DFT results

DFT-r2SCAN predicts that La₂MgPdO₆ in P2₁/c has an electronic permittivity of 5.51, an ionic permittivity of 14.5, a refractive index of 2.35, a birefringence of 0.031, a reflectance below the gap of 0.162 and an electronic polarisability of 17.7 Å³ per formula unit.

DFT-HSE06 gives LiInRh4O8 in F-43m an electronic permittivity of 5.54, a refractive index of 2.35, a birefringence of 0.000, a reflectance below the gap of 0.163 and an electronic polarisability of 23.2 Å³ per formula unit.

r2SCAN+U+rVV10 and HSE06 predicts that MnSb₂F₈ in C2/m has an electronic permittivity of 2.70, an ionic permittivity of 9.99, a refractive index of 1.64, a birefringence of 0.085, a reflectance below the gap of 0.059 and an electronic polarisability of 13.9 Å³ per formula unit.

r2SCAN+U and HSE06 predicts that ZnCo(PO₄)(OH) in P1̄ has an electronic permittivity of 2.69, an ionic permittivity of 3.49, a refractive index of 1.64, a birefringence of 0.039, a reflectance below the gap of 0.059 and an electronic polarisability of 9.15 Å³ per formula unit.

DFT-HSE06 gives CaCuScSeS₂ in Cmcm an electronic permittivity of 6.58, a refractive index of 2.56, a birefringence of 0.253, a reflectance below the gap of 0.193 and an electronic polarisability of 18.8 Å³ per formula unit.

DFT-HSE06 predicts that CsVI₃ in P6₃/mmc has an electronic permittivity of 3.78, a refractive index of 1.94, a birefringence of 0.078, a reflectance below the gap of 0.103 and an electronic polarisability of 22.1 Å³ per formula unit.

DFT-HSE06 predicts that MnC₆O₂N₆H₈ in C2/m has an electronic permittivity of 2.53, a refractive index of 1.59, a birefringence of 0.320, a reflectance below the gap of 0.052 and an electronic polarisability of 20.3 Å³ per formula unit.

DFT-r2SCAN gives Au7P10I in P-31m an electronic permittivity of 14.0, an ionic permittivity of 3.34, a refractive index of 3.74, a birefringence of 0.474, a reflectance below the gap of 0.334 and an electronic polarisability of 72.8 Å³ per formula unit.

DFT-r2SCAN predicts that BaS₂O₇ in P1̄ has an electronic permittivity of 2.12, an ionic permittivity of 3.86, a refractive index of 1.46, a birefringence of 0.022, a reflectance below the gap of 0.035 and an electronic polarisability of 12.4 Å³ per formula unit.

DFT-HSE06 predicts that Bi2(SO4)3 in C2/c has an electronic permittivity of 3.09, a refractive index of 1.76, a birefringence of 0.073, a reflectance below the gap of 0.076 and an electronic polarisability of 23.8 Å³ per formula unit.

DFT-r2SCAN predicts that Cs₂NaTlF₆ in Fm3̄m has an electronic permittivity of 2.37, an ionic permittivity of 4.86, a refractive index of 1.54, a birefringence of 0.000, a reflectance below the gap of 0.045 and an electronic polarisability of 13.6 Å³ per formula unit.

DFT-r2SCAN predicts that CuTaF₆ in I4/m (remark: has imaginary modes) has an electronic permittivity of 3.32, a refractive index of 1.82, a birefringence of 0.147, a reflectance below the gap of 0.085, an electronic polarisability of 13.5 Å³ per formula unit and a highest polar longitudinal frequency of 634 cm-1.

r2SCAN and r2SCAN+rVV10 predicts that GeAs4Se7 in P-3m1 (remark: has imaginary modes) has an electronic permittivity of 30.5, a refractive index of 5.53, a birefringence of 1.886, a reflectance below the gap of 0.481, an electronic polarisability of 59.5 Å³ per formula unit and a highest polar longitudinal frequency of 238 cm-1.

DFT-r2SCAN predicts that LiDyS₂ in R3̄m has an electronic permittivity of 5.38, an ionic permittivity of 13.4, a refractive index of 2.32, a birefringence of 0.209, a reflectance below the gap of 0.158 and an electronic polarisability of 11.5 Å³ per formula unit.

DFT-HSE06 predicts that Ge₂OF₅ in C2/m has an electronic permittivity of 2.72, a refractive index of 1.65, a birefringence of 0.050, a reflectance below the gap of 0.060 and an electronic polarisability of 7.92 Å³ per formula unit.

DFT-HSE06 predicts that InGeSe₃ in P3̄1m has an electronic permittivity of 7.81, a refractive index of 2.79, a birefringence of 0.586, a reflectance below the gap of 0.224 and an electronic polarisability of 21.2 Å³ per formula unit.

r2SCAN and HSE06 gives Gd₅Y₁₁O₂₄ in P1 an electronic permittivity of 3.61, an ionic permittivity of 9.42, a refractive index of 1.90, a birefringence of 0.001, a reflectance below the gap of 0.096 and an electronic polarisability of 67.5 Å³ per formula unit.

DFT-HSE06 predicts that RuP₃O₉ in P1̄ has an electronic permittivity of 2.66, a refractive index of 1.63, a birefringence of 0.110, a reflectance below the gap of 0.057 and an electronic polarisability of 15.5 Å³ per formula unit.

DFT-HSE06 predicts that 3R-AgInO₂ has an electronic permittivity of 4.60, a refractive index of 2.14, a birefringence of 0.059, a reflectance below the gap of 0.132 and an electronic polarisability of 7.68 Å³ per formula unit.

DFT-HSE06 gives CaZrN₂ in R3̄m an electronic permittivity of 7.53, a refractive index of 2.74, a birefringence of 0.278, a reflectance below the gap of 0.217 and an electronic polarisability of 8.69 Å³ per formula unit.

DFT-HSE06 predicts that HoMoO₄Br in P1̄ has an electronic permittivity of 3.61, a refractive index of 1.90, a birefringence of 0.090, a reflectance below the gap of 0.096 and an electronic polarisability of 13.6 Å³ per formula unit.

DFT-r2SCAN predicts that Cs₂HAsO₄·2H₂O in P2₁/c has an electronic permittivity of 2.47, an ionic permittivity of 4.65, a refractive index of 1.57, a birefringence of 0.011, a reflectance below the gap of 0.050 and an electronic polarisability of 15.8 Å³ per formula unit.

r2SCAN and r2SCAN+rVV10 gives antiperovskite Sr₃PN in Pm3̄m an electronic permittivity of 7.34, an ionic permittivity of 66.2, a refractive index of 2.71, a birefringence of 0.000, a reflectance below the gap of 0.212 and an electronic polarisability of 20.6 Å³ per formula unit.

DFT-HSE06 gives Ag₅CuF₈ in I4̄ an electronic permittivity of 4.02, a refractive index of 2.01, a birefringence of 0.324, a reflectance below the gap of 0.112 and an electronic polarisability of 21.9 Å³ per formula unit.

DFT-r2SCAN predicts that Ta₄Ir₅Sb₅ in I4̄ has an electronic permittivity of 16.1, an ionic permittivity of 6.07, a refractive index of 4.01, a birefringence of 0.026, a reflectance below the gap of 0.361 and an electronic polarisability of 58.7 Å³ per formula unit.

DFT-HSE06 predicts that Bi₅V₂O₁₂ in C2 has an electronic permittivity of 6.45, a refractive index of 2.54, a birefringence of 0.220, a reflectance below the gap of 0.189 and an electronic polarisability of 41.5 Å³ per formula unit.

DFT-HSE06 predicts that BaW₂O₆ in C2/m has an electronic permittivity of 4.20, a refractive index of 2.05, a birefringence of 0.484, a reflectance below the gap of 0.118 and an electronic polarisability of 17.4 Å³ per formula unit.

r2SCAN+U and HSE06 gives YCrTeO₆ in P3̄1c an electronic permittivity of 3.79, an ionic permittivity of 8.02, a refractive index of 1.95, a birefringence of 0.154, a reflectance below the gap of 0.103 and an electronic polarisability of 12.7 Å³ per formula unit.

DFT-HSE06 predicts that CaMo₂O₄ in Pmmn has an electronic permittivity of 5.22, a refractive index of 2.28, a birefringence of 0.585, a reflectance below the gap of 0.153 and an electronic polarisability of 13.1 Å³ per formula unit.

DFT-HSE06 gives wolframite-type FeVO4 in P2/c an electronic permittivity of 7.09, a refractive index of 2.66, a birefringence of 0.365, a reflectance below the gap of 0.206 and an electronic polarisability of 9.52 Å³ per formula unit.

DFT-HSE06 predicts that KAg₂SbS₄ in I4̄2m has an electronic permittivity of 5.46, a refractive index of 2.34, a birefringence of 0.211, a reflectance below the gap of 0.160 and an electronic polarisability of 28.1 Å³ per formula unit.

r2SCAN and r2SCAN+rVV10 predicts that AgSbSeS in R3m has an electronic permittivity of 10.1, an ionic permittivity of 7.25, a refractive index of 3.18, a birefringence of 0.669, a reflectance below the gap of 0.272 and an electronic polarisability of 19.0 Å³ per formula unit.